Calculated properties

| crystal | space group | case | method | remark | electron work function [eV] |
|---|---|---|---|---|---|
| BiSnIn(11-20) slab | P3m1 | 5.1 Å thin film | TM | doubtful | 3.71 |
| AlHf4C2Se(11-20) slab | P-6m2 | 8.3 Å thin film | r2SCAN+SOC | - | 3.42 |